Formula  Case  Functional  Remark  Average length of the stretching bonds [angstrom]
α-cristobalite SiO2(101) with 4.9 single silanols per nm²  band of the antisymmetric C-H stretch of CH3 bonded to N (the lower in wavenumber of 2 such; 2 modes per cell) at the reacting site after the step O-H* + SiMe2(NMe2)2 → O-SiMe(NMe2)2* + CH4, 1.6 nm² cell  rev-vdW-DF2  the product may have lower forms  1.108
otherwise H-covered Si(110)  band of the Si-H stretch of SiH3 bonded to Ge (one mode per cell) at the reacting site before the step SiH3* → SiH* + H2(g) (at two bonded surface atoms (Ge-SiH3 and Ge-H)), 1.3 nm² cell  PBEsol  -  1.495